Q: What does scalar-relativistic LDA give for a neutral Rb atom interacting with a neutral Hf atom in vacuum (lowest potential curve found, separated-atom asymptote set to zero) (remark: not checked against measurements; lacks spin-orbit coupling, which matters here)?
A: The interaction energy (1.8 Å apart) is 8.844 eV, the interaction energy (2 Å apart) is 3.905 eV, the interaction energy (2.2 Å apart) is 1.634 eV, the interaction energy (2.4 Å apart) is 0.546 eV, the interaction energy (2.6 Å apart) is -0.026 eV and the interaction energy (2.8 Å apart) is -0.338 eV.

Task: estimate the scalar-relativistic MP2 result for a neutral I atom interacting with a neutral Os atom in vacuum (lowest potential curve found, separated-atom asymptote set to zero) (remark: not checked against measurements; lacks spin-orbit coupling, which matters here).
Answer: interaction energy (2 Å apart) 0.846 eV, interaction energy (2.2 Å apart) -1.645 eV and interaction energy (2.4 Å apart) -2.342 eV